Q: What does DFT (r2SCAN) give for the point defect Y$_{Ti}$ in Ti$_3$Se$_4$ (P6$_3$/m) (site fraction 1/12)?
A: The a is 10.02 Å, the c-axis length is 3.640 Å, the mean dopant–neighbour distance over the 6 closest atoms is 2.753 Å and the per-atom volume change ΔV/V$_0$ is 3.926 %.

Task: estimate the DFT-PBEsol result for the (110) surface of CaAuBi (F-43m) (4.8 Å film).
Answer: computed band gap 0.00 eV